Calculated properties

Formula  System  Theory  Remark  Result
iridium replacing one titanium atom 1.0 Å below the silicon-terminated (021) face of C49-TiSi2  axes a < c < b  rev-vdW-DF2  the real surface would probably be partly covered by its own adatoms  perpendicular height of iridium measured from the outermost atoms of the clean surface -1.41 Å; off-centre displacement of the iridium atom 0.46 Å; closest iridium–silicon contact distance 2.38 Å; QTAIM charge of Ir -1.44 e; largest shift in a host atom's position 0.47 Å
Ir-doped stepped Ru(10-15) (one dopant atom on the Ru site 0.8 Å below the surface)  -  rev-vdW-DF2  -  perpendicular height of iridium measured from the outermost atoms of the clean surface -0.72 Å; off-centre displacement of the iridium atom 0.04 Å; closest iridium–ruthenium contact distance 2.61 Å; QTAIM charge of Ir -0.36 e; largest shift in a host atom's position 0.02 Å